Calculated properties

With r2SCAN+rVV10, we obtain for the reaction O-H* + AlMe2Cl → O-AlMeCl* + CH4 (first ligand exchange) on hydroxylated monoclinic HfO2(-111), with 2.3 terminal OH and 2.3 bridging OH per nm² (cell area 1.31 nm²) (remark: charges from the smooth valence density) a net charge on the reacting H atom from Bader analysis of the transition state of 0.52 e, a net charge on the reacting Al atom from Bader analysis of the transition state of 2.41 e and a net charge on the reacting C atom from Bader analysis of the transition state of -0.58 e.